First-principles data

At the DFT-r2SCAN level, the dilute limit of Na doping in FeB-type HfSi shows a heat of solution of Na on Hf's site of 1.36 eV, a heat of solution of Na on Hf's site at saturation of 1.50 eV, a change of volume by one atom of Na on Hf's site of 4.3 Å³ and a binding energy of Na on Hf's site with a vacancy of 0.19 eV.